Simulation summary

- NiRh₃ (#59): r2SCAN meta-GGA formation energy per atom 0.04 eV/atom
- Fe2Co (P-3m1), (10-13) surface: r2SCAN meta-GGA surface energy γ 2.82 J m-2
- BaCuSi(100) surface (#198): DFT (PBEsol) surface energy γ 0.85 J m-2
- CaPd4Al (I4/mmm): r2SCAN meta-GGA K_0 120 GPa
- Sr8Al12AsO24I (P-43m), (210) surface: r2SCAN meta-GGA (remark: may be polar) surface energy γ 1.32 J m-2
- YHf₂ZrN₄ (#11): r2SCAN meta-GGA formation energy per atom -1.94 eV/atom
- Mg₃BeS₄ (#121): a calculation of effective masses (r²SCAN on HSE06's structure, without spin-orbit coupling) electron density-of-states effective mass 0.45 mₑ, m*_DOS,h 3.84 mₑ, direction-averaged hole mass 1.50 mₑ, minimum CB to CB+1 separation ΔE_min around the CBM 0.35 eV, m*_e along the lightest axis 0.41 mₑ, heaviest principal electron mass 0.55 mₑ
- IrSbS (Pmn21): a fit to the RPA's screening (on r²SCAN's bands) range-separation parameter of the model dielectric function 1.38 Å⁻¹
- K₆Ba₂Pt₁₅ (#166), Hᵢ: r2SCAN meta-GGA change in total magnetic moment of the cell on adding one H atom 0.00 μ_B
- SiAs₂Te₄ (#84): r2SCAN meta-GGA r2SCAN high-frequency relative permittivity 8.51
- CoNiSi₄(001) surface (#123), slab: large: the study of adsorption in BEEF-vdW (on RPBE's structures) BEEF-vdW ensemble spread of the N* binding energy 0.20 eV
- Cs2UO4 (I4/mmm): Slack's formula on r²SCAN+rVV10's elastic constants lattice thermal conductivity at 300 K from the Slack model 2.2 W/(m K)